Calculated properties

DFT (r2SCAN) predicts that Na<sub>2</sub>NiP (space group Cmcm) has a theoretical density of 2.98 g/cm³, an atomisation energy per atom of 2.93 eV per atom and a N(E<sub>F</sub>) of 0.34 per eV per atom. r²SCAN+rVV10 predicts that HfN<sub>2</sub>Zn (space group P3m1) has a theoretical density of 9.44 g/cm³, an energy above the convex hull of competing phases of -66 meV/atom and an atomisation energy per atom of 5.72 eV per atom.